r²SCAN+rVV10 run on C32H32N2O4S4 in P-1 finished: atomic volume = 10 Å³/atom
r²SCAN+rVV10 run on Au(AsF₆)F in P2₁/c, No. 14 finished: electron band mass = 4.80 m₀
r²SCAN run on Cu₂CoSe₄ in C2/m, No. 12 finished: absolute value of eQV_zz/h at the cobalt nucleus = 5.58 MHz, highest ν_NQR(Co) = 1.19 MHz
r²SCAN+rVV10 run on Ba₂Se₃ in I4₁md, No. 109 finished: electron effective mass for density of states calculations = 3.4 m₀, effective density of states for electrons at T = 300 K = 1.6e+20 cm⁻³, gap to the next-higher conduction band = 0.00 eV, valence-band hole effective mass = 1.2 m₀, hole density-of-states effective mass = 3.7 m₀, effective density of states for holes at T = 300 K = 1.8e+20 cm⁻³
r²SCAN run on Y₄Mg₃Cd in P4/mmm, No. 123 finished: L* value = 77, a* value = 2, CIELAB b* = -1, metric chroma C*ab = 2
r²SCAN+U run on tavorite-type LiMn(PO₄)F finished: E_f = -2.5 eV/atom
r²SCAN run on Na₂Rh₂NpS₆ in C2/m, No. 12 finished: energy above hull (E_hull) = 17 meV/atom, atomization energy per atom = 4.41 eV/atom, mass per unit volume = 5.00 g/cm^3
r²SCAN run on Y₂IrCu₂ in C2/c, No. 15 finished: E_f = -0.5 eV/atom